Q: What does r2SCAN meta-GGA give for GaPSSe3 (space group P1) (biaxially strained by +1.5% in the (001) plane, cell otherwise fixed)?
A: The computed smallest direct gap is 2.322 eV.

Q: What does r2SCAN meta-GGA give for Al2GaPAs2 (space group P3m1) (P = 4 GPa)?
A: The computed smallest direct gap is 2.143 eV.

Task: estimate the r²SCAN+rVV10 result for MoSeTe (space group P63mc).
Answer: volume 22.7 Å³/atom

Task: estimate the DFT (PBEsol) result for NbAuAg (space group Cmme).
Answer: bulk modulus 160 GPa

Task: estimate the AM05 result for BaNbAuAs2 (space group I-4m2).
Answer: energy of formation -0.60 eV/atom

Task: estimate the HSE06 hybrid DFT result for AlCu4Ti (space group Cmmm).
Answer: computed band gap 0.00 eV

Q: What does r2SCAN meta-GGA give for Y2LuAlO6 (space group R-3)?
A: The density is 6.538 g/cm³, the mean distance to the nearest neighbour is 2.011 Å, the lattice constant a is 5.603 Å, the lattice constant c is 13.33 Å and the mean distance from the Y site to its 3 nearest neighbours is 2.231 Å.

Q: What does MACE-MPA-0 (machine-learned potential) give for Ti6C5 (space group C2/m)?
A: The volume is 11.2 Å³/atom.

Task: estimate the r2SCAN meta-GGA result for GaTi3 (space group Pm-3n).
Answer: density of states within about 0.2 eV of the Fermi level 1.164 states/eV per atom

Q: What does r2SCAN meta-GGA give for GaIn5P6 (space group P-4m2) (remark: doubtful)?
A: The mean lattice thermal conductivity at 300 K is 36.92 W/(m K), the lattice thermal conductivity along the c axis at 300 K is 29.79 W/(m K) and the mean lattice thermal conductivity at 300 K with a single isotope of each element is 37.40 W/(m K).

Q: What does DFT (PBEsol) give for Ir6RuTi (space group P4/mmm)?
A: The density of states within about 0.2 eV of the Fermi level is 0.825 states/eV per atom, the shear modulus (Hill average) is 221.8 GPa, the Young's modulus (Hill average) is 548.7 GPa, the elastic constant C11 is 670.6 GPa, the elastic constant C12 is 132.7 GPa and the elastic constant C13 is 238.6 GPa.

Task: estimate the r2SCAN meta-GGA result for Mg2LiBa (space group P4/mmm).
Answer: energy of formation 0.19 eV/atom

Q: What does HSE06 hybrid DFT give for CsFr3Br4I4 (space group Amm2)?
A: The volume is 56.2 Å³/atom.

Task: estimate the r2SCAN meta-GGA result for Mg2SiTe4 (space group I-42m).
Answer: mean electron mass 0.65 m_e

Task: estimate the r²SCAN+rVV10 result for InSbS3 (space group C2/m) (remark: doubtful: it includes the strain energy of another functional's geometry).
Answer: energy of formation -0.51 eV/atom

Task: estimate the HSE06 hybrid DFT result for VNa3S2Se2 (space group Fmm2).
Answer: lowest optical phonon at the zone centre (negative if imaginary) 67.23 cm⁻¹

Q: What does rigid-ion Morse (force field) give for ordered Sn0.5Ge0.5O2 (space group I-4m2)?
A: The volume is 11.7 Å³/atom.

Q: What does DFT (PBEsol) give for GaZn2Nb (space group P4/mmm)?
A: The elastic constant C13 is 87.56 GPa, the elastic constant C33 is 238.5 GPa, the elastic constant C44 is 96.58 GPa, the Drude plasma energy (mean over directions) is 5.003 eV, the Drude plasma energy (in the basal plane) is 5.083 eV and the Drude plasma energy (along c) is 4.839 eV.

Q: What does LAK give for Ru2Si (space group Fm-3m)?
A: The density of states within about 0.2 eV of the Fermi level is 1.075 states/eV per atom and the mean Fermi velocity is 4.867 10⁵ m/s.

Task: estimate the vdW-DF-cx result for LuHTeSe (space group Pm).
Answer: mean electron mass 0.51 m_e

Task: estimate the MACE-MPA-0 (machine-learned potential) result for AlSc5YN7 (space group R3m) (uniaxial strain ∥ [1-100]: -2%).
Answer: lowest optical phonon at the zone centre (negative if imaginary) 85.23 cm⁻¹

Task: estimate the r2SCAN meta-GGA result for Hg4Se3S (space group Amm2).
Answer: longest distance from S to its first shell of neighbours 2.647 Å

Task: estimate the SevenNet-l3i5 (machine-learned potential) result for CrCo2In (space group Fm-3m).
Answer: energy of formation 0.15 eV/atom

Task: estimate the DFT (PBEsol) result for YInSc3N5 (space group R3m) (remark: doubtful).
Answer: static permittivity 54.3